Computed values

TaOCl2Br (C2/m) by vdW-DF-C09 => V/N 22.8 Å^3/atom
InAgAu2Pd (P3m1, #156) by r2SCAN+rVV10 => V/N 19.2 Å^3/atom
Pt2Mo-type MoNi2 (Immm), -1.5% biaxial strain in the (001) plane by GGA-PBEsol => V/N 11.7 Å^3/atom
TaAu3Al2 (P4/mmm) by SevenNet-0 (machine-learned potential) => V/N 17.2 Å^3/atom
Mo2Ti2Se5Te3 (P3m1, #156), +1% biaxial strain parallel to (0001) by vdW-DF-cx => V/N 23.4 Å^3/atom
Ta4NiIr7 (C2/m) by r2SCAN+rVV10 => V/N 14.9 Å^3/atom
Pb4SSe2Te (R3m), at 3 GPa by GFN1-xTB (tight binding) => V/N 25.5 Å^3/atom
CSi3 (P3m1, #156) by HISS+SOC => V/N 14.5 Å^3/atom